Simulation summary

At the HSE06 hybrid DFT level, phosphorus substituting for nitrogen at the Pt(001)/GaN(0001) interface (2D concentration of 1.42×10¹⁴ atoms per cm²) (remark: carriers limit the shift; a coarse k-mesh; a lone dopant may differ; an idealized interface; the same calculation in r2SCAN failed its lab check on Si and Ge) shows a ΔSBH for electrons (doped − undoped) of -1.16 eV.

According to r2SCAN meta-GGA, beryllium impurity on the gallium site at the Al(001)/GaAs(001) interface, arsenic-terminated (2D concentration of 1.56×10¹⁴ atoms per cm²) (remark: the Fermi level reaches a band edge; an idealized interface; this method failed its lab check on Si and Ge) has a ΔSBH for electrons (doped − undoped) of 0.45 eV.

At the HSE06 hybrid DFT level, La in place of Co at the interface of CoSi2(110) on Si(110) (1.59×10¹⁴ per cm²) (remark: another sort of site lies lower; a lone dopant may differ; an idealized interface; the same calculation in r2SCAN failed its lab check) shows a ΔSBH for electrons (doped − undoped) of -0.08 eV.

At the r2SCAN meta-GGA level, Ir substituting for Ni at the NiSi$_{0.5}$Ge$_{0.5}$(010)/Si$_{0.5}$Ge$_{0.5}$(001) interface (2D concentration of 0.81×10¹⁴ atoms per cm²) (remark: the Fermi level reaches a band edge; an idealized interface; this method failed its lab check) shows a ΔSBH for electrons (doped − undoped) of 0.01 eV.